| compound | space group | case | functional | result |
|---|---|---|---|---|
| Hf2TiC2N | P3m1 | neutral C_N, 24-site supercell | PBEsol | N(E) within ~0.4 eV of EF 0.211 states/eV per atom |
| (110)-oriented MoYN3 surface | P21/m | d_slab = 8.9 Å | r2SCAN+rVV10 | calculated min. direct gap 1.714 eV |